bare Mo(110) versus amorphous Si3N4 with 4.3 NH2 and 4.3 NH per nm², initial uptake of MoCl5 after the inhibitor diethyl disulfide (100 Pa; a full layer wherever it stays), precursor at 10 Pa by transition-state theory on rev-vdW-DF2//r²SCAN+rVV10 (no better than guessing on published processes) (remark: this method missed its lab check on sticking probabilities; first steps on ideal surfaces, not a film's selectivity; one patch of a glass that a learned potential made; the slab has a lower form; this approach missed its lab check on selectivity; uptake on Mo(110) is rough; uptake on Si3N4 may be too high) -> log10 of the uptake rate on Mo(110) over that on Si3N4 (250 °C) 0.0, log10 of the uptake rate on Mo(110) over that on Si3N4 (400 °C) 0.5